Simulation summary

ZnAuPdMg [F-43m, No. 216], (110) surface plane, film thickness 6.6 Å; HSE06; density of states within about 0.2 eV of the Fermi energy 0.326 states/eV per atom